Computed values

tetragonal Y2ThSiON4 [I4/mcm, no. 140], gap: HSE06, wavelength: 589, thickness: 500 / r2SCAN with independent particles and HSE06's gap, at 589 nm / n at 589 nm (for ħω < direct E_g) 2.61 / double refraction at 589 nm (if that is longer than the direct-gap wavelength) 0.011